First-principles data

Compound	Symmetry	Case	Functional	Calculated bandgap [eV]
In2Sc3P2N3	No. 12	-	SOGGA	0.00
ordered PbS0.4Se0.6	No. 139	(001) biaxial strain, ε = +3%	GW (G0W0 from HSE06)	0.91